Computed values

BeCd₂ZnSe₄ (No. 160)
functional: PBEsol
remark: doubtful
mean electronic dielectric constant ε∞: 7.405
zero-frequency electronic refractive index (directional average): 2.721

low-pressure Mg₃BN₃, biaxially strained by -0.8% in the (101̄0) plane
functional: AM05
theoretical bandgap energy: 1.4 eV